Computed values

HSE06 predicts that AgRuF7 (space group C2/c) has an E$_g$ (HSE06) of 2.72 eV.